Calculations on HgInGaTe4 (Aem2) with PET-OMat-S (machine-learned potential) yield a mean atomic volume of 35 A^3/atom.